Computed values

crystal & case & method & remark & s-channel spin population in the atom's projector augmented-wave sphere [electrons] & p-orbital spin population in the atom's PAW sphere [electrons] & l = 2 spin population in the atom's PAW augmentation sphere [electrons] \\
\hline
amorphous InGaZnO$_{4}$ quenched at 3 K/ps & In atom (neighbours O at 2.05, 2.14, 2.15, 2.15 and 2.31 Å; nearest metal Zn at 2.97 Å; 2.11 Å from the defect) with the most spin in its sphere at an O vacancy with one H 2.5 Å away (charge 0; as H on metal; the missing O was bonded to 3 In; the metals nearest to the vacant site are In at 2.1 Å, In at 2.1 Å, In at 2.2 Å, Zn at 2.9 Å and Ga at 3.5 Å) & HSE06 on r²SCAN geometries & a learned potential made the glass; it may ionize in a larger cell; this form is never the stable one in HSE06 & 0.044 & 0.036 & 0.012 \\